Within r2SCAN, the (100) surface of Pt4NiCu5 in C2/m (13.0 Å film) is found to have a density of electronic states g(E) within roughly 0.2 eV on either side of the Fermi level of 0.547 states/eV per atom, a spin polarisation near the Fermi level of -24.74 % and a maximum site-projected spin moment of 1.010 Bohr magnetons. the Co2Pt2NiAl(010) surface in #12 (3.7 Å thick) was studied in HSE06 (remark: doubtful: the cells may be in different spin or electronic states, so their differences needn't come from the stated change), where its density of electronic states g(E) within roughly 0.2 eV on either side of the Fermi level equals 0.254 states/eV per atom, its spin polarisation near the Fermi level equals 13.11 % and its maximum site-projected spin moment equals 2.321 Bohr magnetons.